* As2Mg4SbTl (space group P4/mmm): r²SCAN ρ 4.47 g/cm3, cohesive energy per atom 2.64 eV per atom